Computed values

Calculations on the La3TlO(111) surface (Pm-3m) with r²SCAN+rVV10 yield a work function φ of 3.26 eV. Calculations on the (100) surface of RuB2 (Pmmn) with r²SCAN+rVV10 yield a work function φ of 5.20 eV. With r²SCAN+rVV10, we obtain for the D022-scandium trialuminide(101) surface (I4/mmm) a work function φ of 4.34 eV. Calculations on the (110) surface of Ce2AsSe (P4/mmm) with r²SCAN+rVV10 yield a work function φ of 2.81 eV. Calculations on the AlB2-type zirconium diboride(11-20) surface (P6/mmm) with r²SCAN+rVV10 yield a work function φ of 4.10 eV. Experiment gives ZrB2 (P6/mmm) a work function of 3.74 eV (298 K). Calculations on the Sc3AlO(110) surface (Pm-3m) with r²SCAN+rVV10 yield a work function φ of 2.92 eV. With r²SCAN+rVV10, we obtain for the (10-11) surface of AlB2-type TaB2 (P6/mmm) a work function φ of 4.51 eV. Measurements on TaB2 (P6/mmm) find a work function of 4.09 eV (298 K). With r²SCAN+rVV10, we obtain for the ZrAu2Zn(110) surface (Fm-3m) a work function φ of 4.28 eV. With r²SCAN+rVV10, we obtain for the Y2SbTe(110) surface (P4/mmm) a work function φ of 3.24 eV. With r²SCAN+rVV10, we obtain for the inverse perovskite Ba3PbO(211) surface a work function φ of 2.18 eV. Calculations on the Heusler Cu2ZrAl(211) surface (Fm-3m) with r²SCAN+rVV10 yield a work function φ of 3.95 eV. Calculations on the LaMg2Si2(111) surface (P4/mmm) with r2SCAN meta-GGA yield a work function φ of 3.80 eV. With r2SCAN meta-GGA, we obtain for the (111) surface of YMg2Ga2 (P4/mmm) a work function φ of 4.04 eV. With r2SCAN meta-GGA, we obtain for the YMg2Ge2(111) surface (P4/mmm) a work function φ of 3.87 eV. With r²SCAN+rVV10, we obtain for the (211) surface of tetragonal Mo2B (I4/mcm) a work function φ of 4.78 eV. With r²SCAN+rVV10, we obtain for the La3PbO(111) surface (Pm-3m) a work function φ of 3.25 eV. With r2SCAN meta-GGA, we obtain for the (110) surface of ThMg2Si2 (P4/mmm) a work function φ of 3.68 eV. Calculations on the AcMg2Ga2(111) surface (P4/mmm) with r2SCAN meta-GGA yield a work function φ of 3.67 eV. With r2SCAN meta-GGA, we obtain for the (112) surface of Y2Ir2Cd (Immm) a work function φ of 3.60 eV. Calculations on the BaIr2Ge2(001) surface (I4/mmm) with r²SCAN+rVV10 yield a work function φ of 1.55 eV. With r2SCAN meta-GGA, we obtain for the ScAuAl(30-34) surface (P-62c) a work function φ of 3.83 eV. Calculations on the LaOs2B2(111) surface (Fddd) with r²SCAN+rVV10 yield a work function φ of 3.07 eV. With r2SCAN meta-GGA, we obtain for the (112) surface of Sc2Au3 (I4/mmm) a work function φ of 3.72 eV. With r²SCAN+rVV10, we obtain for the nickel(111) surface a work function φ of 4.98 eV. When the (111) surface of Ni (Fm-3m) is measured, the work function is 5.24 eV (single crystal, (111) face, recommended from several methods). Calculations on the Zr2Ir2Zn(101) surface (Immm) with r2SCAN meta-GGA yield a work function φ of 3.47 eV. Calculations on the LiSn3(114) surface (I4/mmm) with r²SCAN+rVV10 yield a work function φ of 4.03 eV. With r2SCAN meta-GGA, we obtain for the Ca2Ir2Zn(001) surface (Immm) a work function φ of 1.88 eV. Calculations on the Zr2Ir2Cd(112) surface (Immm) with r2SCAN meta-GGA yield a work function φ of 3.98 eV.